Simulation summary

- Sc6PAs5 (space group C2/m): vdW-DF-C09 (remark: doubtful: it includes the strain energy of another functional's geometry) E_f -1.51 eV/atom
- Hf2MnNi2 (space group Immm): DFT-LDA (remark: doubtful: it includes the strain energy of another functional's geometry) E_f -0.26 eV/atom
- orthorhombic Cs2RbS2Se2Ta (space group Ccc2): DFT (PBEsol) E_f -1.19 eV/atom
- orthorhombic ordered Cd0.75Mg0.25S0.75Se0.25 (space group Amm2): r2SCAN meta-GGA E_f -0.98 eV/atom
- Sr2Pd3AgBi4 (space group P-4m2): mBEEF E_f -0.66 eV/atom
- La2Pd2Sn (space group P4/mbm): HSE06 hybrid DFT (remark: doubtful: it includes the strain energy of another functional's geometry) E_f -1.05 eV/atom
- monoclinic NbSe2Te2Ti (space group C2/m): vdW-DF2 E_f -0.65 eV/atom
- monoclinic CeCl6KNa (space group Cm): HSE06 hybrid DFT (remark: doubtful: it includes the strain energy of another functional's geometry) E_f -2.08 eV/atom
- Cd3ZnTe4 (space group C2/m): r2SCAN meta-GGA E_f -0.35 eV/atom
- cubic NiZn7 (space group Fm-3m): SevenNet-0 (machine-learned potential) E_f -0.09 eV/atom
- CuSnSb (space group I4mm): PET-MAD-S 1.6 (machine-learned potential) (remark: doubtful: it includes the strain energy of another functional's geometry) E_f 0.24 eV/atom
- rhombohedral Fe4Ga2Ni (space group R-3m): PET-OMat-S (machine-learned potential) E_f -0.16 eV/atom